Simulation summary

Within DFT-r2SCAN, Gd2ZnO4 in C2/m, no. 12 is found to have a field gradient Vzz (Zn) of -15.4 ×10²¹ V/m², a field gradient's asymmetry (Zn) of 0.08, a quadrupole coupling size (Zn) of 45.6 MHz and a highest NQR line (Zn) of 13.7 MHz.
CaMn3Cl8 in R-3m, no. 166 was studied in r2SCAN+U+rVV10, where its field gradient Vzz (Ca) equals 1.19 ×10²¹ V/m², its field gradient's asymmetry (Ca) equals 0.00, its quadrupole coupling size (Ca) equals 1.18 MHz, its highest NQR line (Ca) equals 0.252 MHz, its field gradient Vzz (Mn) equals 1.41 ×10²¹ V/m² and its field gradient's asymmetry (Mn) equals 0.47.
RhZnSn4 in I4/mcm, no. 140 was studied in DFT-r2SCAN, where its field gradient Vzz (Sn) equals 4.00 ×10²¹ V/m² and its field gradient's asymmetry (Sn) equals 0.80.
Within r2SCAN+rVV10, ZnScInTe3 in Cmcm, no. 63 is found to have a field gradient Vzz (Zn) of 1.53 ×10²¹ V/m², a field gradient's asymmetry (Zn) of 0.97, a quadrupole coupling size (Zn) of 4.50 MHz, a highest NQR line (Zn) of 1.20 MHz, a field gradient Vzz (Sc) of 1.62 ×10²¹ V/m² and a field gradient's asymmetry (Sc) of 0.52.
Within r2SCAN+rVV10, Si3PH9 in P21/c is found to have a field gradient Vzz (P) of -5.18 ×10²¹ V/m² and a field gradient's asymmetry (P) of 0.08.
Within r2SCAN+rVV10, C8H3BrO4Zn in P21/c, no. 14 is found to have a field gradient Vzz (Zn) of 3.59 ×10²¹ V/m², a field gradient's asymmetry (Zn) of 0.61, a quadrupole coupling size (Zn) of 10.6 MHz, a highest NQR line (Zn) of 2.99 MHz, a field gradient Vzz (Br) of 76.3 ×10²¹ V/m² and a field gradient's asymmetry (Br) of 0.17.
Within DFT-r2SCAN, ErCo3Si2 in Imma, no. 74 is found to have a field gradient Vzz (Si) of -3.33 ×10²¹ V/m² and a field gradient's asymmetry (Si) of 0.55.
Within DFT-r2SCAN, YAuSi3 in P2/m, no. 10 is found to have a field gradient Vzz (Y) of 1.59 ×10²¹ V/m² and a field gradient's asymmetry (Y) of 0.14.
Y2RhSn in P4/mmm, no. 123 was studied in DFT-r2SCAN, where its field gradient Vzz (Y) equals -1.24 ×10²¹ V/m², its field gradient's asymmetry (Y) equals 0.00, its field gradient Vzz (Rh) equals 2.55 ×10²¹ V/m², its field gradient's asymmetry (Rh) equals 0.00, its field gradient Vzz (Sn) equals -16.9 ×10²¹ V/m² and its field gradient's asymmetry (Sn) equals 0.00.
Within DFT-r2SCAN, BaAg4Au8 in I4/mmm, no. 139 is found to have a field gradient Vzz (Ba) of -0.78 ×10²¹ V/m², a field gradient's asymmetry (Ba) of 0.00, a quadrupole coupling size (Ba) of 4.44 MHz, a highest NQR line (Ba) of 2.22 MHz, a field gradient Vzz (Ag) of 8.27 ×10²¹ V/m² and a field gradient's asymmetry (Ag) of 0.53.
Within r2SCAN+U, Mg3Ni3PtO8 in R-3m, no. 166 is found to have a field gradient Vzz (Mg) of -0.34 ×10²¹ V/m², a field gradient's asymmetry (Mg) of 0.35, a quadrupole coupling size (Mg) of 1.64 MHz, a highest NQR line (Mg) of 0.481 MHz, a field gradient Vzz (Ni) of 0.64 ×10²¹ V/m² and a field gradient's asymmetry (Ni) of 0.29.
CaGa2Br4 in C2/m, no. 12 was studied in r2SCAN+rVV10, where its field gradient Vzz (Ca) equals 1.57 ×10²¹ V/m², its field gradient's asymmetry (Ca) equals 0.55, its quadrupole coupling size (Ca) equals 1.55 MHz, its highest NQR line (Ca) equals 0.322 MHz, its field gradient Vzz (Ga) equals -2.14 ×10²¹ V/m² and its field gradient's asymmetry (Ga) equals 0.37.
Within DFT-r2SCAN, MgTi2CoIr2Ga2 in P-4m2, no. 115 is found to have a field gradient Vzz (Mg) of 0.26 ×10²¹ V/m², a field gradient's asymmetry (Mg) of 0.00, a quadrupole coupling size (Mg) of 1.23 MHz, a highest NQR line (Mg) of 0.369 MHz, a field gradient Vzz (Ti) of -0.95 ×10²¹ V/m² and a field gradient's asymmetry (Ti) of 0.73.
Within r2SCAN+rVV10, Cs2US2F2 in C2/m, no. 12 is found to have a field gradient Vzz (Cs) of -6.14 ×10²¹ V/m², a field gradient's asymmetry (Cs) of 0.29, a quadrupole coupling size (Cs) of 0.509 MHz, a highest NQR line (Cs) of 0.108 MHz, a field gradient Vzz (S) of -0.52 ×10²¹ V/m² and a field gradient's asymmetry (S) of 0.38.
YZr7 in Fm-3m, no. 225 was studied in DFT-r2SCAN, where its field gradient Vzz (Y) equals 0.00 ×10²¹ V/m².
Within r2SCAN+U, CaAg2NiF6 in Pmmn, no. 59 is found to have a field gradient Vzz (Ni) of -0.58 ×10²¹ V/m², a field gradient's asymmetry (Ni) of 0.14, a quadrupole coupling size (Ni) of 2.26 MHz and a highest NQR line (Ni) of 1.13 MHz.
Within r2SCAN+rVV10, Ag2TcBr6 in R-3, no. 148 is found to have a field gradient Vzz (Ag) of 3.26 ×10²¹ V/m², a field gradient's asymmetry (Ag) of 0.04, a field gradient Vzz (Tc) of 0.24 ×10²¹ V/m², a field gradient's asymmetry (Tc) of 0.49, a quadrupole coupling size (Tc) of 0.761 MHz and a highest NQR line (Tc) of 0.124 MHz.
Within DFT-r2SCAN, Y2Ni3PdAs4 in P-4m2 is found to have a field gradient Vzz (Y) of -0.74 ×10²¹ V/m² and a field gradient's asymmetry (Y) of 0.17.
Within DFT-r2SCAN, CaPtAuIn2 in P4/nmm, no. 129 is found to have a field gradient Vzz (Ca) of 1.97 ×10²¹ V/m², a field gradient's asymmetry (Ca) of 0.00, a quadrupole coupling size (Ca) of 1.94 MHz and a highest NQR line (Ca) of 0.415 MHz.
Within r2SCAN+rVV10, C11H5F4NO in P-1, no. 2 is found to have a field gradient Vzz (O) of -13.6 ×10²¹ V/m², a field gradient's asymmetry (O) of 0.52, a quadrupole coupling size (O) of 8.42 MHz, a highest NQR line (O) of 2.41 MHz, a field gradient Vzz (N) of -5.98 ×10²¹ V/m² and a field gradient's asymmetry (N) of 0.33.
BaAg2ScSe4 in I222 was studied in r2SCAN+rVV10, where its field gradient Vzz (Ag) equals -7.82 ×10²¹ V/m², its field gradient's asymmetry (Ag) equals 0.84, its field gradient Vzz (Ba) equals -2.86 ×10²¹ V/m², its field gradient's asymmetry (Ba) equals 0.26, its quadrupole coupling size (Ba) equals 16.3 MHz and its highest NQR line (Ba) equals 8.26 MHz.
ZrBr2Cl6 in C2/c, no. 15 was studied in r2SCAN+rVV10, where its field gradient Vzz (Zr) equals 4.66 ×10²¹ V/m², its field gradient's asymmetry (Zr) equals 0.90, its quadrupole coupling size (Zr) equals 19.8 MHz, its highest NQR line (Zr) equals 5.34 MHz, its field gradient Vzz (Br) equals 130 ×10²¹ V/m² and its field gradient's asymmetry (Br) equals 0.02.
Within DFT-r2SCAN, Tb3Al in Pm-3m, no. 221 is found to have a field gradient Vzz (Al) of 0.00 ×10²¹ V/m².
C22H20CdN6O10 in P-1, no. 2 was studied in r2SCAN+rVV10, where its field gradient Vzz (Cd) equals -13.3 ×10²¹ V/m² and its field gradient's asymmetry (Cd) equals 0.64.
NiRh3 in I4/mmm was studied in DFT-r2SCAN, where its field gradient Vzz (Ni) equals -1.08 ×10²¹ V/m², its field gradient's asymmetry (Ni) equals 0.00, its quadrupole coupling size (Ni) equals 4.22 MHz and its highest NQR line (Ni) equals 2.11 MHz.
Within DFT-r2SCAN, LaPtP in I41md is found to have a field gradient Vzz (La) of -1.98 ×10²¹ V/m², a field gradient's asymmetry (La) of 0.37, a quadrupole coupling size (La) of 9.85 MHz, a highest NQR line (La) of 2.08 MHz, a field gradient Vzz (P) of -4.05 ×10²¹ V/m² and a field gradient's asymmetry (P) of 0.16.
Within r2SCAN+U, CeAc3O6 in R-3, no. 148 is found to have a field gradient Vzz (Ac) of -30.6 ×10²¹ V/m² and a field gradient's asymmetry (Ac) of 0.36.
V2MoRh in Cmcm, no. 63 was studied in DFT-r2SCAN, where its field gradient Vzz (V) equals 0.27 ×10²¹ V/m², its field gradient's asymmetry (V) equals 0.42, its quadrupole coupling size (V) equals 0.339 MHz, its highest NQR line (V) equals 0.071 MHz, its field gradient Vzz (Mo) equals 3.37 ×10²¹ V/m² and its field gradient's asymmetry (Mo) equals 0.33.
RbKPuF6 in P-31c, no. 163 was studied in r2SCAN+U, where its field gradient Vzz (Rb) equals 3.20 ×10²¹ V/m², its field gradient's asymmetry (Rb) equals 0.13, its quadrupole coupling size (Rb) equals 10.3 MHz, its highest NQR line (Rb) equals 5.18 MHz, its field gradient Vzz (K) equals 1.76 ×10²¹ V/m² and its field gradient's asymmetry (K) equals 0.32.
Within DFT-r2SCAN, Ti3SnC2 MAX phase in P63/mmc is found to have a field gradient Vzz (Sn) of -29.1 ×10²¹ V/m², a field gradient's asymmetry (Sn) of 0.00, a field gradient Vzz (C) of 0.40 ×10²¹ V/m² and a field gradient's asymmetry (C) of 0.00.
Within r2SCAN+rVV10, Fr2AgAuCl6 in I4/mmm, no. 139 is found to have a field gradient Vzz (Fr) of 4.35 ×10²¹ V/m², a field gradient's asymmetry (Fr) of 0.00, a field gradient Vzz (Ag) of -14.6 ×10²¹ V/m² and a field gradient's asymmetry (Ag) of 0.00.
ErNiGa2 in Cmcm was studied in DFT-r2SCAN, where its field gradient Vzz (Ni) equals 3.22 ×10²¹ V/m², its field gradient's asymmetry (Ni) equals 0.56, its quadrupole coupling size (Ni) equals 12.6 MHz, its highest NQR line (Ni) equals 6.62 MHz, its field gradient Vzz (Ga) equals 6.22 ×10²¹ V/m² and its field gradient's asymmetry (Ga) equals 0.07.